Simulation summary

- InNaS$_2$ [No. 164]: WC Θ$_D$ (elastic) 310.9 K
- ordered Sr$_{0.5}$Ca$_{0.5}$Te$_3$ [No. 81]: PBEsol Θ$_D$ (elastic) 189.5 K
- AlAu$_2$Mg [No. 123]: PBEsol Θ$_D$ (elastic) 227.6 K
- gallium orthoarsenate [No. 82]: r²SCAN Θ$_D$ (elastic) 271.2 K
- YZrZn2 [Fm-3m]: PBEsol Θ$_D$ (elastic) 281.2 K
- Cu2CdSiSe2Te2 [Fmm2]: PBEsol Θ$_D$ (elastic) 231.9 K
- NVW [No. 156]: PBEsol Θ$_D$ (elastic) 469.5 K
- MgZr2Au [P4mm]: PBEsol Θ$_D$ (elastic) 260.8 K
- BeHg$_2$Se$_5$Zn$_2$ [No. 119]: PBEsol Θ$_D$ (elastic) 220.5 K
- Pd4Si3Ge [Pm]: PBEsol Θ$_D$ (elastic) 385.3 K
- CdPb$_2$S$_3$ [No. 164]: LDA Θ$_D$ (elastic) 236.0 K
- AuCu$_2$In [No. 123]: HISS Θ$_D$ (elastic) 253.3 K
- BrClCs$_2$I$_2$Mg [No. 71]: LDA Θ$_D$ (elastic) 125.2 K
- Li3AgBr2 [I4/mmm]: PBEsol Θ$_D$ (elastic) 233.6 K
- Li$_3$Lu$_2$S$_6$Sc [No. 162]: PBEsol Θ$_D$ (elastic) 344.9 K
- Al2Ga3BP6 [Pmm2]: GFN1-xTB (tight binding) Θ$_D$ (elastic) 444.1 K
- MgCdZnSe3 [P3m1]: PBEsol Θ$_D$ (elastic) 220.5 K
- AlInLi$_2$Se$_4$ [No. 82]: PBEsol Θ$_D$ (elastic) 222.4 K
- ZrAuZn2 [Fm-3m]: PBEsol Θ$_D$ (elastic) 261.5 K
- AlAsGa$_2$N$_2$ [No. 44]: PET-OMat-S (machine-learned potential) Θ$_D$ (elastic) 484.4 K
- HfMgSc$_2$ [No. 123]: PBEsol Θ$_D$ (elastic) 303.8 K
- In$_2$N$_7$Sc$_4$Y [No. 160]: PBEsol Θ$_D$ (elastic) 652.5 K
- Al$_2$GaN$_4$Sc [No. 156]: PBEsol Θ$_D$ (elastic) 652.2 K
- AsMg$_2$O$_6$Sb [No. 63]: MACE-MPA-0 (machine-learned potential) Θ$_D$ (elastic) 407.2 K
- Cu2CdI4 [P-42m]: PBEsol Θ$_D$ (elastic) 144.3 K
- Pb$_2$SeSn$_3$Te$_4$ [No. 12]: PBEsol Θ$_D$ (elastic) 208.5 K
- C$_4$Si$_3$Ti [No. 156]: PBEsol Θ$_D$ (elastic) 773.9 K
- Cd$_2$Hg$_2$MgSe$_5$ [No. 119]: HISS Θ$_D$ (elastic) 186.8 K
- BeCa$_3$N$_2$O [No. 123]: PBEsol Θ$_D$ (elastic) 568.2 K
- As$_4$B$_2$Ga$_3$Sb [No. 44]: PET-OMat-S (machine-learned potential) Θ$_D$ (elastic) 352.4 K
- BaCa5Sr2Ta4O18 [P-6]: MACE-MPA-0 (machine-learned potential) Θ$_D$ (elastic) 372.7 K
- GeKP [No. 160]: SG4 Θ$_D$ (elastic) 328.4 K